- Mg$_2$ZrMnN$_4$ (P2/m): AM05 total magnetic moment per atom 0.37 μB per atom
- carbon tetrafluoride (Cmc2$_1$), under 2 GPa: HSE06+D3 (remark: doubtful) harmonic mean of the directional hole effective masses 6.723 m_0
- Pb$_2$Sc$_2$O$_5$ (C2/m): GGA-PBEsol formation energy per atom -2.41 eV atom⁻¹
- Zr6W (R-3): PET-OMAD-S (machine-learned potential) minimum optical phonon frequency ω$_{min}$ at the Γ point (imaginary modes negative) 66.73 cm-1
- NbLi$_7$ (Fm-3m): WC (remark: without LO-TO splitting) top zone-centre optical mode 392 cm-1
- SnTiS$_2$Se$_2$, 2D slab: GGA-PBEsol mean nearest-neighbour distance 2.496 Å, distance between the outermost atomic planes 3.180 Å, lattice parameter along the a axis 3.508 Å, lattice parameter b 6.374 Å, avg. NN distance at the Ti site (6 neighbors) 2.518 Å
- BaCuPS$_4$ (I-4): HSE06 hybrid DFT mean atomic volume 26.8 Å3/atom
- Mo$_2$Al$_3$ (I4/mmm), under 6 GPa: DFT-LDA density of states N(E) averaged over approximately E$_F$ ± 0.2 eV 0.533 states/eV per atom